r2SCAN predicts that an O atom (bonded to 1 In, 1 Ga and 1 Zn at 1.80 to 2.19 Å) in amorphous In-Ga-Zn oxide (In:Ga:Zn = 5:1:3) (defect-free, quenched sample 1) (remark: such values missed their lab check; a learned potential made the glass) has a ¹⁷O quadrupole coupling constant (C_Q) of 5.07 MHz and an asymmetry parameter η of the electric field gradient tensor of 0.31. LAK on r2SCAN geometries predicts that an O atom (bonded to 4 In at 2.10 to 2.31 Å) in In-Ga-Zn oxide (amorphous, 4:1:1 metal atomic ratio) (sample 2, generated by quenching, no defect introduced) (remark: such values missed their lab check; a learned potential made the glass; the sign means little, as η is near 1) has a ¹⁷O quadrupole coupling constant (C_Q) of -2.27 MHz. HSE06 on r2SCAN geometries predicts that an O atom (bonded to 3 In and 1 Zn at 1.93 to 2.18 Å) in amorphous InGaZnO4 (sample 8, generated by quenching, no defect introduced) (remark: such values missed their lab check; a learned potential made the glass) has a ¹⁷O quadrupole coupling constant (C_Q) of 1.58 MHz. HSE06 on r2SCAN geometries gives an O atom (bonded to 2 In, 1 Ga and 1 Zn at 1.92 to 2.21 Å) in In-Ga-Zn oxide (amorphous, 3:1:1 metal atomic ratio) (sample 2, generated by quenching, no defect introduced) (remark: such values missed their lab check; a learned potential made the glass) a ¹⁷O quadrupole coupling constant (C_Q) of -2.42 MHz. r2SCAN gives an O atom (bonded to 3 Ga at 1.84 to 1.95 Å) (the lower in coupling of 2 such) in amorphous In-Ga-O with In:Ga = 1:5 (sample 2, generated by quenching, no defect introduced) (remark: such values missed their lab check; a learned potential made the glass) a ¹⁷O quadrupole coupling constant (C_Q) of 4.84 MHz and an asymmetry parameter η of the electric field gradient tensor of 0.59. HSE06 on r2SCAN geometries gives an O atom (bonded to 2 In and 1 Zn; 3.00 Å from the defect) at an O vacancy holding two H (charge 0; as two H on metals; the missing O was bonded to 2 In and 2 Zn; nearest metals In at 2.2 Å, In at 2.2 Å, Zn at 2.6 Å, Zn at 3.1 Å and In at 3.7 Å) in In-Ga-Zn oxide (amorphous, 2:1:2 metal atomic ratio) (remark: such values missed their lab check; a learned potential made the glass; the sign means little, as η is near 1) a ¹⁷O quadrupole coupling constant (C_Q) of 3.34 MHz. LAK on r2SCAN geometries predicts that an O atom (bonded to 4 Zn; 3.52 Å from the defect) at interstitial H (charge -1; as a hydroxyl; nearest metals Zn at 2.4 Å, Zn at 2.5 Å, Zn at 2.6 Å, Ga at 2.6 Å and Zn at 3.0 Å) in In-Ga-Zn oxide (amorphous, 1:3:6 metal atomic ratio) (remark: such values missed their lab check; a learned potential made the glass; metals trap two of the electrons, and in HSE06 such forms are almost never as stable as charge +1; includes a lasting rearrangement of the glass) has a ¹⁷O quadrupole coupling constant (C_Q) of -2.17 MHz. HSE06 on r2SCAN geometries predicts that an O atom (bonded to 1 In, 1 Ga and 2 Zn at 1.82 to 2.32 Å) in amorphous In-Ga-Zn oxide (In:Ga:Zn = 1:3:2) (defect-free, quenched sample 4) (remark: such values missed their lab check; a learned potential made the glass; the sign means little, as η is near 1) has a ¹⁷O quadrupole coupling constant (C_Q) of 3.22 MHz. HSE06 on r2SCAN geometries gives an O atom (bonded to 3 In; 3.24 Å from the defect) at interstitial H (charge +1; as a hydroxyl; nearest metals In at 2.4 Å, In at 2.6 Å, In at 2.8 Å, In at 2.9 Å and In at 3.4 Å) in In-Ga-Zn oxide (amorphous, 3:1:2 metal atomic ratio) (remark: such values missed their lab check; a learned potential made the glass) a ¹⁷O quadrupole coupling constant (C_Q) of 5.26 MHz. LAK on r2SCAN geometries gives an O atom (bonded to 3 Zn; 3.96 Å from the defect) at interstitial H (charge -1; as H on metal; nearest metals Ga at 1.6 Å, Zn at 2.0 Å, Zn at 2.8 Å, Zn at 2.9 Å and Zn at 3.1 Å) in amorphous Ga-Zn-O with Ga:Zn = 1:5 (remark: such values missed their lab check; a learned potential made the glass; usually not the lowest form at this charge; includes a lasting rearrangement of the glass) a ¹⁷O quadrupole coupling constant (C_Q) of 3.96 MHz. HSE06 on r2SCAN geometries gives an O atom (bonded to 3 In and 1 Zn; 2.27 Å from the defect) at interstitial H (charge +1; as a hydroxyl; nearest metals Zn at 2.4 Å, Zn at 2.4 Å, Zn at 2.4 Å, In at 2.5 Å and In at 2.7 Å) in amorphous In-Zn oxide (In:Zn = 1:3) (remark: such values missed their lab check; a learned potential made the glass) a ¹⁷O quadrupole coupling constant (C_Q) of 2.05 MHz. HSE06 on r2SCAN geometries predicts that an O atom (bonded to 2 In and 1 Ga; 2.92 Å from the defect) at an O vacancy holding one H (charge -1; as H on metal; the missing O was bonded to 3 In and 1 Ga; nearest metals In at 1.7 Å, Ga at 2.2 Å, In at 2.2 Å, Ga at 2.5 Å and Ga at 3.5 Å) in amorphous In-Ga-O with In:Ga = 2:1 (remark: such values missed their lab check; a learned potential made the glass; metals trap two of the electrons, and in HSE06 such forms are almost never as stable as charge +1) has a ¹⁷O quadrupole coupling constant (C_Q) of 3.71 MHz.